{"formula": "Nb3VN4(11-20) slab", "sg": "P-6m2, hexagonal", "case": "4.4 Å thick film", "xc": "GGA-PBE", "avg. NN distance rNN [Å]": 2.058, "vertical distance between the film's topmost and bottommost nuclei [Å]": 2.797, "min. internuclear distance [Å]": 1.963}
{"formula": "perovskite barium zirconium sulfide(0 0 1) slab", "case": "14.1 Å thick film", "xc": "GGA-PBE", "avg. NN distance rNN [Å]": 2.596, "vertical distance between the film's topmost and bottommost nuclei [Å]": 13.33, "min. internuclear distance [Å]": 2.357}